Within r2SCAN+rVV10, Hg substituting for Bi in rhombohedral GeBi2Te4 (No. 166) (1 in 8) is found to have an a-axis length of 4.318 Å, a length of lattice vector c of 41.79 Å, a ⟨d⟩ from the doped site to its 6 NNs of 3.339 Å and a relative change in volume per atom of -1.205 %.
A neutral F interstitial in Mg2CdZn4O7 (Cm) (28-atom cell) was studied in DFT-r2SCAN, where its total spin moment per cell equals 0.980 Bohr magnetons and its largest local spin magnetic moment μ_spin equals 0.167 Bohr magnetons.